Calculated properties

When Ga17Nb36C18As (space group P-6m2) is calculated with DFT (r2SCAN), the ΔHf is -0.61 eV per atom.
We ran DFT (r2SCAN) on B15AsSe16 (space group Cm) and found that its r2SCAN electronic dielectric constant is 7.52.